DFT results

compound; symmetry; case; theory; remark; result
otherwise hydrogen-terminated Si(111) surface; -; band of the twist of SiH2 bonded to Cl and Si (one mode per cell) at the reacting site after the step SiH2Cl2(g) → SiH2Cl* + Cl* (at two neighbouring top atoms (bare Si and bare Si)), A_cell = 1.2 nm²; r2SCAN+rVV10; "not checked against measurements; the product may have lower forms"; IR band intensity per simulation cell (electric field along the surface normal) 0.3 km/mol
an O vacancy with added 2 H near the interface of Al2O3 on GaN(0001); -; 0.8 Å into the amorphous Al2O3 from interface 1, the Ga face, (0001), of GaN against Al2O3; r2SCAN meta-GGA; "one site in one model; not checked against measurements"; binding energy (positive if bound) relative to 2 separate atoms of interstitial H 5.1 Å into the amorphous Al2O3 (Fermi level at the CBM of GaN) 0.73 eV
rhombohedral Bi2Te3; R-3m; interstitial P; HSE06 hybrid DFT; "a lower state may be missing; spin-orbit coupling matters here, and is left out; this method missed its lab check"; "(3+/-) charge transition level above the VBM 0.49 eV; (3+/-) charge transition level below the CBM 0.37 eV"
SiO₂ on strained Si₀.₇₅Ge₀.₂₅(110), lattice-matched in-plane to Si; -; Si dangling bond (backed by three Si, a centre of the Pb family) near the interface, 0.7 Å into the Si0.75Ge0.25 from interface 2, total charge 0, reaction: Si-H + H2O → Si-OH + H2; r2SCAN+rVV10; "one path at one site in one model; the bonds that change differ from those named; the reactants have a lower arrangement; the products have a lower arrangement; not checked against measurements"; reaction energy (negative = exothermic) 0.28 eV
wurtzite ZnO; P63mc; Cu on Zn's site next to Ga on Zn's site, charge +1, spin 1/2, about C1 symmetry, nucleus: Zn with 4 O at 1.96 to 1.99 Å, 3.17 Å from the atom with the most spin; DD-PBE0 on HSE06 geometries; -; "⁶⁷Zn quadrupolar coupling constant CQ -3.40 MHz; atomic spin population (Voronoi partitioning) 0.001 electrons"
monoclinic ZrO₂; -; vacancy-Ca pair (V_{O}–Ca_{Zr}), charge +1, spin 1/2, on the O site with 3 Zr at a mean 2.09 Å, about C1 symmetry, nucleus: Zr with 7 O at 2.03 to 2.27 Å, 2.15 Å from the atom with the most spin; HSE06 hybrid DFT; "this charge is never the stable one; the isotropic part lacks core polarization"; b(⁹¹Zr) (axial hf coupling, A∥ = a + 2b) 0.40 MHz
C-doped Si₃Ge (P-4m2, 1.56% of Ge sites substituted, 1.9×10²⁰ cm⁻³); -; ordered alloy, periodically repeated neutral dopants, lattice constants fixed at the undoped r2SCAN values, no SOC; TASK on r2SCAN geometries; not checked against measurements; impurity potential seen by electrons 0.20 eV from EC at a crystal momentum transfer of 0.40 Å⁻¹ (rms matrix element × V_cell) 20 eV Å³
reaction Mo((CH3)3CN)2(N(CH3)2)2* → Mo((CH3)3CN)2(N(CH3)2)* + N(CH3)2* on Mo(321) precovered with 3.0 N(CH3)2 per nm²; -; lateral cell area: 1.67 nm²; r2SCAN+rVV10//rev-vdW-DF2; "the same calculation in rev-vdW-DF2 missed its lab check on clean surfaces' barriers; the program warned about an electronic state; an adsorbed state may be short-lived"; activation energy (Ea) relative to the adsorbed reactant state 0.58 eV
α-cristobalite SiO₂(101) surface with 4.9 single silanol groups per nm²; -; "band of the O-C stretch of CH3 bonded to O (mixed with the bend of OH bonded to Hf and Si; the lower in wavenumber of 2 such; one mode per cell) at the reacting site after the step O-Hf(OMe)3* + H2S → O-Hf(OMe)2(SH)* + MeOH (earlier: Hf(OMe)4 monomer binds at O-H and loses OMe as MeOH), A_cell = 1.6 nm²"; rev-vdW-DF2; "such values missed their lab check in r2SCAN+rVV10; the product may have lower forms"; vibrational frequency in the harmonic approximation 1071 cm^-1
m-HfO₂; -; La-C pair (La_{Hf}–C_{O}), oxygen site having 3 hafnium neighbours, mean distance 2.08 Å, excess of spin-up over spin-down worth 2 μB at charge +1 and 1 μB at charge 0, charge 0 relaxed to a metastable form; r2SCAN meta-GGA; "it has rearranged away from the named sites; one charge is never the lowest (negative U); the host also self-traps holes; such barriers missed their lab check, and real ones can be far lower"; Marcus-theory energy barrier to hole capture, initial charge 0 0.34 eV
α-AlF₃; -; Br at the F position; r2SCAN with HSE06 band edges; such peaks were too low in GaN; PL band maximum ħω_max for radiative capture of a CBM electron in charge state +1 5.55 eV
amorphous oxide with a metal composition of In:Ga:Zn = 2:1:3; -; 12 Ga atoms, pristine structure from quench run 3; r2SCAN meta-GGA; "such values missed their lab check; a learned potential made the glass"; "mean absolute ⁷¹Ga NQCC (C_Q) over all Ga nuclei 13.6 MHz; ⁷¹Ga QCC C_Q (mean magnitude over the 9 atoms with oxygen coordination number 4) 13.8 MHz; ⁷¹Ga QCC C_Q (mean magnitude over the 3 atoms with oxygen coordination number 5) 13.0 MHz"
reaction Ru(cod)(CO)3* → Ru(CO)3* + cod* on Ru(0001) precovered with 7.5 O per nm²; -; 1.59 nm² cell, cod: 1,5-cyclooctadiene; RPBE//rev-vdW-DF2; "a ligand is bound by another atom than usual; the barrier may be far too high, as the path may not begin at the reactant's lowest pose; only an estimate, as no saddle converged"; activation energy (Ea) relative to the adsorbed reactant state 0.95 eV
subsurface interstitial S in stepped Rh(211); -; S: 1.4 at./nm², strongest-binding site 2.15–4.3 Å deep; BEEF-vdW on rescaled rev-vdW-DF2 geometries; "the same calculation in rev-vdW-DF2 missed its lab check on pure metals; metastable, as a structure with a displaced host atom lies lower"; "absorption energy (S referenced to gas-phase H₂S − H₂, negative = exothermic) 1.87 eV; energy relative to the adsorbed state S* 4.17 eV"
NH₃-assisted hydrolysis of the Si–N bond in the silicon nitride cluster model SiH(OH)₂-NHSiH₃ in aqueous solution; -; associative pathway, 3 additional explicit waters, etchant concentration 1 mol/L; ωB97M-V/SMD//B3LYP-D4; "this method missed its lab check; in ωB97M-V/SMD it lies below a neighboring minimum, so is no barrier from that side"; free energy of the third transition state (Si-N bond breaking) with respect to the isolated reactants at 25 °C 22.0 kJ/mol
4H-SiC; P63mc; B on Si's site next to Cl on C's site, in its lowest form at each charge; r2SCAN meta-GGA; not checked against measurements; "lowest diagonal component of the elastic dipole tensor in its principal axes, for charge state +1 and a Fermi level at the valence band edge (positive if it swells the crystal) 0.0 eV; elastic dipole tensor, middle principal component, q = +1, EF at VBM, positive if the defect expands the lattice 6.5 eV; most positive principal value of the elastic dipole tensor for charge state +1, Fermi level pinned at the VBM (positive for an expansive defect) 12.9 eV"
amorphous In-Ga-O with In:Ga = 1:1; -; "O atom (bonded to 4 In; 3.77 Å from the defect) at an O vacancy (charge +2; the missing O was bonded to 3 In and 1 Ga; nearest metals In at 2.1 Å, Ga at 2.2 Å, In at 2.3 Å, In at 2.6 Å and Ga at 3.4 Å)"; LAK on r2SCAN geometries; "such values missed their lab check; a learned potential made the glass"; ¹⁷O quadrupole coupling C_Q (eQV_zz/h) 1.76 MHz
cleavage of Si₂H₆* to 2 SiH₃* on Si-terminated tetragonal WSi₂(112) at 12.9 nm⁻² O precoverage; -; lateral cell area: 1.24 nm²; optB88-vdW//rev-vdW-DF2; "the same calculation in rev-vdW-DF2 missed its lab check on clean surfaces' barriers; the surface itself rearranges; may include a further rebuilding of the surface; only an estimate, as no saddle converged; it binds differently on the clean surface"; change in transition-state energy from the clean surface, with both energies relative to the gas 2.14 eV
OH/NH-terminated β-Si₃N₄(0001) (6.0/6.0 per nm²) after swapping 0.7 OH per nm² for Br; -; A = 1.50 nm² per surface cell; r2SCAN+rVV10; the starting surface has a lower form; "HOMO level of the slab's upper half relative to vacuum -6.73 eV; E_LUMO − E_vac for the upper half of the slab -1.42 eV"
an N vacancy near the interface of Si3N4 on Si(111); -; 0.8 Å into the amorphous Si3N4 from interface 1, at a site bonded to 3 Si; TASK; "one site in one model; shallow levels aren't counted"; "stable defect charge at EF − EV = 0, with EV that of Si 1 e; stable defect charge at the n-type limit of the Si gap (EF = E_CBM) -1 e"
SiH₃Cl(a) → SiH₂Cl(a) + H(a) on Si-terminated t-MoSi₂(112) predosed to a coverage of 19.4 Mo atoms/nm²; -; lateral cell area: 1.24 nm²; harmonic transition-state theory on optB88-vdW//rev-vdW-DF2; "the same calculation in rev-vdW-DF2 missed its lab check on clean surfaces' barriers; an adsorbed state may be short-lived; the path may rise further; only an estimate, as no saddle converged"; lg(k_rev/s⁻¹) at 300 °C, site-normalised, unit coverages -6.9
amorphous Ga-Zn oxide (Ga:Zn = 1:1); -; "Zn atom (bonded to 4 O; 2.33 Å from the defect) at interstitial H (charge +1; as a hydroxyl; nearest metals Zn at 2.3 Å, Zn at 2.4 Å, Zn at 2.4 Å, Zn at 2.6 Å and Ga at 3.6 Å)"; LAK on r2SCAN geometries; "such values missed their lab check; a learned potential made the glass"; C_Q(⁶⁷Zn) 26.8 MHz
bixbyite In₂O₃; Ia3̄; N-Mg pair (N_{O}–Mg_{In}), ground-state structure at each charge state q; HSE06 hybrid DFT; "the pair may not be bound; not checked against measurements"; "V_rel (q = -1, EF = VBM) -0.5 Å^3; relaxation volume ΔV_rel of the -1 charge state, Fermi energy at the conduction band edge -6.4 Å^3"
oxygen vacancy with incorporated chlorine near the interface between amorphous La₂O₃ and the amorphous SiO₂ beneath it; -; within non-crystalline La₂O₃, 0.5 Å from interface no. 1; HSE06 hybrid DFT; "one site in one model; a metastable level; includes a wider rearrangement of the stack; its depth differs with its charge; this method missed its lab check"; "thermodynamic charge-state transition energy (+1/0) measured from the valence band top of amorphous La₂O₃ 3.41 eV; thermodynamic charge-state transition energy (0/-1) measured from the valence band top of amorphous La₂O₃ 2.88 eV"
formation of neutral [Sn(C₂H₆O₇P₂)(H₂O)₂] plus H₂O and H⁺ from the [Sn(C₂H₇O₇P₂)(H₂O)₃]⁺ cation in water; -; ligand, in any protonation state: 1-hydroxyethane-1,1-diphosphonate; r2SCAN-D4/SMD//B3LYP-D4 with 12 explicit outer waters; "the same calculation in ωB97M-V/SMD missed its lab check; the method's mean absolute error on like measurements is 2.6 log units"; −log₁₀ Ka (T = 25 °C) -1.7
amorphous oxide with a metal composition of In:Ga:Zn = 5:1:6; -; "O atom (bonded to 2 In and 2 Zn; 2.96 Å from the defect) at interstitial H (charge -1; as a hydroxyl; nearest metals Zn at 2.4 Å, Zn at 2.4 Å, Zn at 2.4 Å, Ga at 2.6 Å and In at 2.7 Å)"; r2SCAN meta-GGA; "such values missed their lab check; a learned potential made the glass; it may ionize in a larger cell; metals trap two of the electrons, and in HSE06 such forms are almost never as stable as charge +1; includes a lasting rearrangement of the glass; the sign means little, as η is near 1"; "¹⁷O quadrupole coupling C_Q (eQV_zz/h) 2.35 MHz; ηQ 0.93"
HCOOH(ads) → CHOH(ads) + O(ads) on Ir(111) at a PF₃ precoverage of 2.9 nm⁻²; -; lateral cell area: 1.03 nm²; RPBE//rev-vdW-DF2; -; "activation energy (Ea) relative to the adsorbed reactant state 1.26 eV; Ea,rev (from separately adsorbed products) 0.84 eV; change in transition-state energy from the clean surface, with both energies relative to the gas 0.18 eV"
luzonite-type Ga₀.₇₅Al₀.₂₅As; -; K at the Al position, ordered compound, μi set to the pure elements; HSE06 hybrid DFT; not checked against measurements; "thermodynamically stable charge state at EF = E_VBM + Eg/2 -2 e; defect formation energy of the +1 charge state for EF at the valence band edge 3.88 eV; defect formation energy of the -1 charge state for EF at the valence band edge 4.77 eV; defect formation energy of the -2 charge state for EF at the valence band edge 5.60 eV"
sapphire (Al₂O₃); -; Ta at the Al position, charge 0, spin 1, about C3 symmetry, nucleus: O with 4 Al at 1.86 to 2.00 Å, 3.22 Å from the atom with the most spin, mean of 3 alike; DD-PBE0 on HSE06 geometries; -; "isotropic part of the ¹⁷O hyperfine tensor -1.16 MHz; ¹⁷O dipolar hyperfine coupling T (A∥ = a_iso + 2T) -0.55 MHz; oxygen-17 quadrupole coupling constant (QCC) 2.32 MHz; atomic spin population (Voronoi partitioning) 0.011 electrons"
SiHCl₃ adsorbed on the Si-terminated (101̄2) face of TaSi₂ after preadsorption of 3.9 N(CH₃)₂ species per nm²; -; lateral cell area: 1.53 nm²; optB88-vdW//rev-vdW-DF2; the same calculation in rev-vdW-DF2 missed its lab check on clean surfaces; adsorption energy E_ads (negative = bound) -0.48 eV
product complex of the gas-phase protolysis Rh(CH2CHCHCH2)Cp + CH3CH2OH → Rh(CH2CHCHCH2)(CH3CH2O) + CpH; -; singlet state; r2SCAN-D4//ωB97X-D3(BJ); not checked against measurements; ΔH_298 with respect to the isolated reactants 69.3 kJ/mol
α-MoO₃(010)-supported Co_5 cluster (bare support); -; unreacted adsorbed state; r2SCAN+rVV10; "this method missed its lab check; an atom lies within the surface; may include a change of the surface itself; the flat form isn't level"; energy difference between heaped or upright and flat-lying structures (former minus latter) 0.43 eV